First-principles data

single Sc atom on freestanding graphene with a divacancy reconstructed into three pentagons and three heptagons by r2SCAN+rVV10 (remark: not checked against measurements) → cross-layer diffusion barrier starting at the landing site 5.09 eV
Mn single atom on freestanding graphene with a one-hexagon pore whose 6 edge atoms are singly passivated by H by HSE06+rVV10 on r2SCAN+rVV10 geometries (remark: not checked against measurements; the highest hop lies on one face, not in the crossing) → cross-layer diffusion barrier starting at the landing site 1.69 eV
one Pt atom on free-standing single-layer 1H-MoS2 with 2 S vacancies at nearest separation across the two faces, at +4% (tensile) biaxial strain by HSE06+rVV10 on r2SCAN+rVV10 geometries (remark: not checked against measurements; may not be converged; leaving the opening costs more) → cross-layer diffusion barrier starting at the landing site 0.02 eV
Cd single atom + V_S(top) + V_S(bottom), nearest pair, in free-standing 1T-SnS2 monolayer by rev-vdW-DF2 on r2SCAN+rVV10 geometries (remark: not checked against measurements) → cross-layer diffusion barrier starting at the landing site 0.79 eV
Br/1H-MoS2 (one Br atom, pristine free-standing monolayer) by RPBE-D3(0) on r2SCAN+rVV10 geometries (remark: r2SCAN+rVV10 missed the one such barrier measured; bonds of the sheet break open; new bonds form within the sheet; the top may be in a higher spin state; the atom probably desorbs more easily than it passes; partly strain, at r2SCAN+rVV10's lattice constant) → barrier height for translocation through the sheet starting from where it lands 8.88 eV
one N atom on a free-standing trigonal-prismatic (1H) MoS2 monolayer with one upper-plane S atom exchanged for O by rev-vdW-DF2 on r2SCAN+rVV10 geometries (remark: r2SCAN+rVV10 missed the one such barrier measured; the atom probably desorbs more easily than it passes; partly strain, at r2SCAN+rVV10's lattice constant) → ΔE‡ for passage from above, landing-site reference 1.41 eV, ΔE‡ for passage from below, landing-site reference 1.39 eV, through-sheet barrier measured from the most strongly bound site 1.67 eV
one V atom on a substrate-free 1T-TiS2 single layer with an isolated S vacancy in the upper atomic plane of S by r2SCAN+rVV10 (remark: not checked against measurements; a trap on the path costs more to leave; assumes that the spin changes freely) → ΔE‡ for downward passage through the sheet, relative to the landing site on the upper face 1.04 eV, crossing barrier from the lower face to the upper face, with the landed adatom as initial state 1.59 eV
one Mg atom on free-standing monolayer 1H-MoSe2 with a vacancy of one Mo and three of its Se neighbours (cut from the upper face) by HSE06+rVV10 on r2SCAN+rVV10 geometries (remark: not checked against measurements; leaving the opening costs more) → ΔE‡ for downward passage through the sheet, relative to the landing site on the upper face 0.29 eV, crossing barrier from the lower face to the upper face, with the landed adatom as initial state 0.10 eV